CGaTi3 in Cmcm, uniaxial strain ∥ [001]: -2.4%
functional: MACE-MPA-0 (machine-learned potential)
lowest zone-center optical phonon frequency (negative if imaginary): 116.5 cm^-1